First-principles data

cubic cerium hexaboride (Pm-3m, #221); r²SCAN; net magnetic moment 0.15 μB per atom
MnNb2O6 (P42/mnm), +1.6% uniaxial strain along [110]; LDA+U; net magnetic moment 0.56 μB per atom
rhombohedral CrInO3 (R3c, #161); MACE-MPA-0 (machine-learned potential) (remark: without LO-TO splitting); highest zone-center phonon frequency 666 cm⁻¹
rhombohedral CdO6Sn2Zn (R3, #146); SevenNet-l3i5 (machine-learned potential); lowest optical phonon at the zone centre (negative if imaginary) 97.15 cm⁻¹
rhombohedral Fe2HfO6Sr (R3, #146), +1% (0001) biaxial strain; optB88-vdW; net magnetic moment 0.00 μB per atom
Sr2MnMoO6 (Fm-3m), at 4.5 GPa; GGA-PBE (remark: doubtful); lattice constant a 7.754 Å; density 6.013 g/cm³; mean distance to the nearest neighbour 2.085 Å; mean distance from the Mn site to its 6 nearest neighbours 1.916 Å [experimental value: Sr2MnMoO6 ((NH4)3FeF6 type, Fm-3m) at ambient pressure: density 5.516 g/cm³ (X-ray density); Sr2MnMoO6 (rock-salt-ordered double perovskite, Fm-3m) at ambient pressure: a = 8.006 Å]
monoclinic AgAuBi2K4 (C2/m, #12), +0.5% (100) biaxial strain; r²SCAN; lattice constant a 8.184 Å; lattice constant b 10.71 Å; lattice constant c 6.502 Å; density 5.121 g/cm³; mean distance to the nearest neighbour 3.199 Å; shortest distance from Au to its first shell of neighbours 2.762 Å
tetragonal KO6TaTi2 (P4mm, #99); MACE-MPA-0 (machine-learned potential) (remark: not the ground state); lowest optical phonon at the zone centre (negative if imaginary) -49.91 cm⁻¹